We ran r2SCAN meta-GGA on a (110)-oriented surface of B27 titanium monosilicide (4.7 Å thin film) and found that its surface energy is 1.87 J/m2.
When a (110)-oriented surface of Co1 In1 Ir1 Sc1 (space group F-43m) (4.4 Å thin film) is calculated with r2SCAN meta-GGA, the surface energy is 1.38 J/m2.
We ran PBEsol+U on a (100)-oriented surface of Cr1 F6 In1 Sc1 (space group C2) (11.6 Å thin film) (remark: doubtful: it includes the strain energy of another functional's geometry) and found that its surface energy is 0.46 J/m2.
When a (010)-oriented surface of Hg1 O3 Zn2 (space group Fdd2) (10.2 Å thin film) is calculated with optB88-vdW (remark: doubtful: it includes the strain energy of another functional's geometry), the surface energy is 1.18 J/m2.
We ran SCAN+rVV10 on a (001)-oriented surface of As1 P1 Rh1 (space group P21/c) (11.0 Å thin film) (remark: doubtful: it includes the strain energy of another functional's geometry) and found that its surface energy is 1.48 J/m2.
We ran HSEsol+SOC on a (10-10)-oriented surface of S1 Sb2 Sc3 (space group P-3m1) (13.6 Å thin film) (remark: doubtful: it includes the strain energy of another functional's geometry) and found that its surface energy is 1.38 J/m2.
We ran optPBE-vdW on a (10-10)-oriented surface of Ag1 Ga1 In2 Sc4 (space group R-3m) (4.2 Å thin film) (remark: doubtful: it includes the strain energy of another functional's geometry) and found that its surface energy is 1.22 J/m2.
When a (110)-oriented surface of Au1 Ni2 Pt3 (space group P4/mmm) (3.9 Å thin film) is calculated with DFT (PBEsol), the surface energy is 2.17 J/m2.